{"formula": "C₄H₂N₄S₄", "sg": "#15", "case": "at 1.5 GPa", "xc": "DD-RSH-CAM", "calculated minimum direct band gap [eV]": 5.713}
{"formula": "Fe₂MgO₉Sr₃", "sg": "#164", "case": "ε_biax = -3% in the (0001) plane", "xc": "SOGGA11", "calculated minimum direct band gap [eV]": 0.595}
{"formula": "Ga4C2SSe", "sg": "I-4", "case": "on the lattice of Al4C2SSe", "xc": "M06-SX", "calculated minimum direct band gap [eV]": 2.286, "hole effective mass mh* harmonically averaged over directions [m₀]": 0.322}
{"formula": "Ag₂CdSe₃SiTe", "sg": "#8", "case": "at 0.5 GPa", "xc": "DFT-PBEsol", "calculated minimum direct band gap [eV]": 0.259}
{"formula": "calcium scandium oxide (CaSc₂O₄)", "sg": "#62", "case": "uniaxial strain ∥ [010]: +3%", "xc": "PBE0", "calculated minimum direct band gap [eV]": 5.951}
{"formula": "O₆Si₂Ti", "sg": "#21", "case": "at 5 GPa", "xc": "DFT-PBEsol", "calculated minimum direct band gap [eV]": 4.462}
{"formula": "hafnium(IV) sulfide (HfS₂)", "sg": "#187", "xc": "DFT (LDA)", "remark": "doubtful: the gap is so narrow that the bands may be crossed or inverted", "calculated minimum direct band gap [eV]": 0.755}
{"formula": "Tl2BaCd2Se4", "sg": "C2/m", "case": "on the lattice of Cs2BaCd2Se4", "xc": "hybrid DFT (HSE06)", "calculated minimum direct band gap [eV]": 2.394}